| formula | system | theory | remark | result |
|---|---|---|---|---|
| zinc-blende GaAs | O_As-Ga_As pair, charge 0, spin 1/2, about C1 symmetry, nucleus: As with 4 Ga at 2.45 to 2.50 Å, 4.04 Å from the atom with the most spin | r2SCAN on HSE06 geometries | - | arsenic-75 quadrupolar coupling constant CQ 17.6 MHz; site spin magnetisation (Voronoi-cell integration) 0.061 electrons |
| reaction Hf(CH₂)* → Hf* + CH₂* on Si-terminated HfSi(210) (axes b < c < a) | - | harmonic transition-state theory on rev-vdW-DF2 | this method missed its lab check on barriers | log10 of the forward rate constant in s⁻¹ at 200 °C 2.5; log10 of the forward rate constant in s⁻¹ at 300 °C 4.2; log10 of the forward rate constant in s⁻¹ at 400 °C 5.3; log10 kb (s⁻¹ per site, unit coverages) at 300 °C 8.1 |
| Cr at the Σ13 symmetric tilt grain boundary of bcc Mo with boundary plane (510) and tilt axis [001] | one solute atom per 0.76 nm² | r²SCAN | not checked against measurements | surface segregation energy from a substitutional site in bulk Mo, solute at its most stable site on either fracture surface (negative if bound) -1.08 eV |
| unsupported 8-cation-layer (101) slab cleaved from ferroelectric o-HfO₂ (Pca21) | polar axis c, with 3 HCl taken up on each face per 36 Å² cell | one-shot HSE06 on r2SCAN+rVV10 orbitals and geometries | not checked against measurements; includes the effect of the field from its faces' net charge; it may have no barrier to the lower form; only metastable | surface excess energy per unit area relative to the parent crystal and gaseous HCl at 0 K, averaged over both sides 0.224 J m-2; total energy referenced to the bulk monoclinic (P21/c) crystal and isolated HCl molecules at T = 0 K 135.4 meV per cation |